We ran r²SCAN-D4//PBE0-D3(BJ) on gaseous TiF and found that its energy of the broken-symmetry doublet relative to the quartet is 43.9 kJ/mol.
When the gas-phase reaction Ru(cyclo[CHCHCHCHN])(EtCp) + Si(NH2)4 → Ru(NHSi(NH2)3)(EtCp) + cyclo[CHCHCHCHNH] (second reactant: a molecular model of an amino group; surface modeled: silicon nitride) is calculated with transition-state theory with Eckart tunneling on PW6B95-D3(BJ)//ωB97X-D3(BJ) (remark: not checked against measurements; another of the model's groups binds in the highest saddle, which may lie too low), the log10 of the rate constant in cm³ molecule⁻¹ s⁻¹ (100 °C, high-pressure limit) is -29.7, the log10 of the rate constant in cm³ molecule⁻¹ s⁻¹ (200 °C, high-pressure limit) is -26.7, the log10 of the rate constant in cm³ molecule⁻¹ s⁻¹ (300 °C, high-pressure limit) is -24.8 and the log10 of the rate constant in cm³ molecule⁻¹ s⁻¹ (400 °C, high-pressure limit) is -23.4.
We ran r²SCAN with HSE06 band edges on B<sub>i</sub> in CuAu-I AlGaAs<sub>2</sub> (an ordered alloy) (remark: a lower state may be missing) and found that its zero phonon line (hole capture at charge -1) is 1.02 eV, its relaxation energy (hole capture at charge -1) is 0.01 eV and its emission width at 300 K (hole capture at charge -1) is 0.05 eV.
When an α-In<sub>2</sub>Se<sub>3</sub> bilayer with outward-facing fourfold-coordinated sides along the AbBcA BaCcB → AbBcA CbAaC sliding path (under a vertical pressure of 2 GPa, sites lettered from the bottom, anions in capitals) is calculated with optB86b-vdW (remark: not checked against measurements; a layer's own planes slip at some shifts, so it may keep its form only by symmetry), the lattice constant (fixed at the lone layer's) is 4.047 Å, the change in the electrostatic potential step (vacuum above minus below) is -97.4 mV and the switchable 2D polarization (half the magnitude of the change in the vertical dipole per area) is 0.431 pC/m.